Simulation summary

PBEsol on r²SCAN+rVV10 geometries predicts that a rutile (001) TiO₂/HfO₂ SL (5 + 1 cation planes per period, relaxed to zero stress, C2/m, axes of the ideal rutile cell chosen so that a ≤ b) (remark: this method missed its lab check; the rutile cell can't hold a distortion that may lower it) has an ion-clamped dielectric constant in the a direction of 6.72, an ε∞ (E ∥ b) of 6.72 and an ε∞ (E ∥ c) of 7.90. PBEsol gives (La, Al) co-doped Ruddlesden-Popper Sr₄Ti₃O₁₀ (1 La on Sr sites and 1 Al on Ti sites per 2 formula units) (lowest arrangement found, stress-free, space group C2, the ideal Ruddlesden-Popper cell's axes a ≤ b) (remark: the same calculation in PBEsol on the r2SCAN+rVV10 structure missed its lab check; its symmetry isn't settled) an ion-clamped dielectric constant in the a direction of 5.50, an ε∞ (E ∥ b) of 5.42 and an ε∞ (E ∥ c) of 5.25. PBEsol on r²SCAN+rVV10 geometries predicts that Sr-doped, O-deficient anatase TiO₂ (1 Sr_Ti + 1 V_O in 16 f.u.) (lowest-energy configuration found, zero stress, space group Pm, axes of the ideal anatase cell with a ≤ b) (remark: this method missed its lab check) has an ion-clamped dielectric constant in the a direction of 6.25, an ε∞ (E ∥ b) of 6.03 and an ε∞ (E ∥ c) of 5.74. PBEsol predicts that a rutile (100) TiO₂/SiO₂ SL (5 cation planes alternating with 1, zero external stress, symmetry P2/m, a, b, c directions of undistorted rutile) (remark: the same calculation in PBEsol on the r2SCAN+rVV10 structure missed its lab check) has an ion-clamped dielectric constant in the a direction of 6.46, an ε∞ (E ∥ b) of 6.48 and an ε∞ (E ∥ c) of 8.13. PBEsol on r²SCAN+rVV10 geometries predicts that a MgO/CaO superlattice (rock salt, (110) orientation) (2 and 2 cation planes in turn, stress-free, space group Pmmn, pseudocubic axes a ≤ b) (remark: this method missed its lab check) has an ion-clamped dielectric constant in the a direction of 3.62, an ε∞ (E ∥ b) of 3.62 and an ε∞ (E ∥ c) of 3.69. PBEsol on r²SCAN+rVV10 geometries gives perovskite SrTiO₃:Ba (3 Ba_Sr per 4 f.u.) (lowest arrangement found, (001) film clamped to the lattice of SrVO3, space group P4mm, pseudocubic axes a ≤ b) (remark: this method missed its lab check; functionals give different forms of the perovskite cell; for one orientation of the dopants) an ion-clamped dielectric constant in the a direction of 6.04, an ε∞ (E ∥ b) of 6.04 and an ε∞ (E ∥ c) of 5.05. PBEsol gives rutile TiO2 ((101) film strained 50% of the way to the lattice of SnO2, space group P1, the ideal rutile cell's axes) (remark: the same calculation in PBEsol on the r2SCAN+rVV10 structure missed its lab check) an ion-clamped dielectric constant in the a direction of 6.73, an ε∞ (E ∥ b) of 6.74 and an ε∞ (E ∥ c) of 8.54. PBEsol gives perovskite CaGeO3 (stress-free, space group Pnma, pseudocubic axes a ≤ b ≤ c) (remark: the same calculation in PBEsol on the r2SCAN+rVV10 structure missed its lab check) an ion-clamped dielectric constant in the a direction of 4.51, an ε∞ (E ∥ b) of 4.55 and an ε∞ (E ∥ c) of 4.55. LDA gives defective CaTiO₃ in the perovskite structure with 2 H_int and 1 calcium vacancy per 8-formula-unit cell (zero-stress geometry in P1, lowest-energy atomic arrangement found, axes chosen so that apc ≤ bpc ≤ cpc) (remark: the same calculation in PBEsol on the r2SCAN+rVV10 structure missed its lab check) an ion-clamped dielectric constant in the a direction of 5.98, an ε∞ (E ∥ b) of 6.12 and an ε∞ (E ∥ c) of 5.82. PBEsol on r²SCAN+rVV10 geometries gives rutile TiO₂ with 2 Ti replaced by Al and 1 oxygen vacancy in a supercell of 16 formula units (most stable candidate in the search, +2% biaxially strained (100) layer with P1 symmetry, rutile prototype axes) (remark: this method missed its lab check; the rutile cell can't hold a distortion that may lower it) an ion-clamped dielectric constant in the a direction of 6.10, an ε∞ (E ∥ b) of 6.36 and an ε∞ (E ∥ c) of 7.47. LDA gives the 4-formula-unit SrTiO₃ perovskite supercell with 1 La substituted for Sr and 1 Al for Ti (minimum-energy configuration among those tried, (110) film, biaxial strain ε∥ = +2%, SG P1, apc ≤ bpc) (remark: the same calculation in PBEsol on the r2SCAN+rVV10 structure missed its lab check; for one orientation of the dopants) an ion-clamped dielectric constant in the a direction of 5.67, an ε∞ (E ∥ b) of 5.76 and an ε∞ (E ∥ c) of 5.71. PBEsol on r²SCAN+rVV10 geometries predicts that TiO₂ (rutile) ((101) film at -1% biaxial strain, space group P21/c, the ideal rutile cell's axes) (remark: this method missed its lab check) has an ion-clamped dielectric constant in the a direction of 7.49, an ε∞ (E ∥ b) of 7.45 and an ε∞ (E ∥ c) of 8.79. PBEsol predicts that Al-doped, O-deficient anatase TiO₂ (2 Al_Ti + 1 V_O in 8 f.u.) (one SQS realization, zero-stress geometry, s.g. P-1, axes in the parent anatase setting with a ≤ b) (remark: the same calculation in PBEsol on the r2SCAN+rVV10 structure missed its lab check; the anatase cell is partly reconstructed) has an ion-clamped dielectric constant in the a direction of 5.44, an ε∞ (E ∥ b) of 5.44 and an ε∞ (E ∥ c) of 5.52. PBEsol on r²SCAN+rVV10 geometries gives BaTiO₃ perovskite (2 Y_Ba + 1 Ba vacancy per 8 f.u.) (lowest-energy config. found, stress = 0, SG P4mm, pseudocubic a ≤ b ≤ c) (remark: this method missed its lab check; functionals give different forms of the perovskite cell) an ion-clamped dielectric constant in the a direction of 5.87, an ε∞ (E ∥ b) of 5.87 and an ε∞ (E ∥ c) of 4.98. LDA gives Ruddlesden-Popper-type Ca₂ZrO₄ ((001) film, in-plane strain εxx = εyy = +2%, space group Pbca, ideal RP cell frame with a ≤ b) (remark: the same calculation in PBEsol on the r2SCAN+rVV10 structure missed its lab check) an ion-clamped dielectric constant in the a direction of 4.23, an ε∞ (E ∥ b) of 4.23 and an ε∞ (E ∥ c) of 4.08. PBEsol predicts that TiO₂:Sn (rutile, 1 Sn_Ti in 8 f.u.) (epitaxial (001) film, 0% misfit strain, C2/m phase, ideal rutile frame with a ≤ b) (remark: the same calculation in PBEsol on the r2SCAN+rVV10 structure missed its lab check) has an ion-clamped dielectric constant in the a direction of 6.68, an ε∞ (E ∥ b) of 6.68 and an ε∞ (E ∥ c) of 8.01.